| Crystal | Space group | System | Theory | Result |
|---|---|---|---|---|
| Sc3AuAl2 | P4/mmm | (110) surface, 12.0 Å film | DFT-r2SCAN | electronic DOS in a window of about ±0.2 eV centered on the Fermi energy 0.730 states/eV per atom |
| titanium iridium germanide TiIrGe | No. 187 | (11-20) facet, thickness t = 6.4 Å | v2-sregTM | electronic DOS in a window of about ±0.2 eV centered on the Fermi energy 0.839 states/eV per atom |
| WMoC | P-3m1 | (10-10) surface, 10.5 Å film | DFT-r2SCAN | electronic DOS in a window of about ±0.2 eV centered on the Fermi energy 0.597 states/eV per atom |
| VSe2 | R3m | sheet, 2 layers | DFT (LDA) | electronic DOS in a window of about ±0.2 eV centered on the Fermi energy 0.541 states/eV per atom; spin polarization near E_F -14.38 %; maximum spin magnetic moment on a single atom 0.762 Bohr magnetons |
| Ni2ZrGe2 | I4/mmm | (100) surface, 5.7 Å film | DFT-HSE06 | electronic DOS in a window of about ±0.2 eV centered on the Fermi energy 0.509 states/eV per atom |
| intermetallic Ru2CoAl3 | No. 164 | - | DFT-r2SCAN | electronic DOS in a window of about ±0.2 eV centered on the Fermi energy 0.630 states/eV per atom |
| intermetallic TiW3(0001) surface | No. 166 | thickness t = 5.5 Å | DFT-PBEsol | electronic DOS in a window of about ±0.2 eV centered on the Fermi energy 1.155 states/eV per atom |
| intermetallic Cu3Sn2Bi(10-10) surface | No. 194 | thickness t = 7.3 Å | DFT-HSE06 | electronic DOS in a window of about ±0.2 eV centered on the Fermi energy 0.345 states/eV per atom |